{"formula": "Al3O7Sb", "sg": "R3m", "xc": "PBEsol+D3(BJ)", "hole mass (harmonic mean over directions) [m_e]": 2.304}
{"formula": "Al3F4S4Sc", "sg": "P3m1", "xc": "DFT-LDA", "remark": "doubtful", "hole mass (harmonic mean over directions) [m_e]": 2.934}
{"formula": "C32H30O8S2", "sg": "P-1", "case": "external pressure of 0.5 GPa", "xc": "v2-sregTM", "hole mass (harmonic mean over directions) [m_e]": 5.522}
{"formula": "GeSSe", "sg": "Ima2", "case": "in the SiSSe lattice", "xc": "optB88-vdW", "hole mass (harmonic mean over directions) [m_e]": 1.808}
{"formula": "La2Hf2O5Se2", "sg": "I4/mmm", "case": "+1.5% biaxial strain in the (001) plane, other dimensions held", "xc": "r²SCAN", "hole mass (harmonic mean over directions) [m_e]": 0.618, "mean in-plane stress, positive in tension [GPa]": 4.273}
{"formula": "AsGaS4", "sg": "I-4", "xc": "GGA-PBEsol", "remark": "doubtful", "hole mass (harmonic mean over directions) [m_e]": 0.849}
{"formula": "GaGeLiO4", "sg": "I-4", "xc": "r²SCAN", "remark": "doubtful", "hole mass (harmonic mean over directions) [m_e]": 4.850}
{"formula": "hexagonal zinc telluride", "sg": "P63mc", "measured": "ZnTe (F-43m): shear modulus 23.5 GPa, Young's modulus 61.3 GPa (bulk sample, nanoindentation); ZnTe (phase not stated): hole mass 0.6 m_e (directional geometric average mass)", "xc": "GGA-PBEsol", "hole mass (harmonic mean over directions) [m_e]": 0.225, "shear modulus (Hill average) [GPa]": 23.71, "Young's modulus (Hill average) [GPa]": 61.49, "elastic constant C11 [GPa]": 84.59, "elastic constant C12 [GPa]": 37.65}
{"formula": "Ba2InO6Sb", "sg": "P4/mmm", "xc": "r²SCAN", "remark": "doubtful", "hole mass (harmonic mean over directions) [m_e]": 0.632}
{"formula": "ordered Sr0.5Ca0.5O", "sg": "R-3m", "case": "(0001) in-plane biaxial strain of -2%", "xc": "GGA-PBEsol", "hole mass (harmonic mean over directions) [m_e]": 0.852, "energy relative to the unstrained cell [meV/atom]": 8.592, "mean in-plane stress, positive in tension [GPa]": -4.433}
{"formula": "C3H3IO2", "sg": "Cmce", "case": "external pressure of 0.5 GPa", "xc": "r2SCAN+rVV10", "remark": "doubtful", "hole mass (harmonic mean over directions) [m_e]": 2.735}
{"formula": "Ge3O8Pb", "sg": "C2/m", "case": "uniaxially strained by -0.8% along [010]", "xc": "r²SCAN", "hole mass (harmonic mean over directions) [m_e]": 1.452, "energy relative to the unstrained cell [meV/atom]": 0.787, "uniaxial stress, positive in tension [GPa]": -2.879}